Simulation summary

211 MAX phase AlCNb₂, Y replacing Nb, 1/16 substitution; HSE06; substitution energy 1.10 eV
PdTe2 (P-3m1), Fe substituting for Pd, 1 in 9; r2SCAN; substitution energy 1.10 eV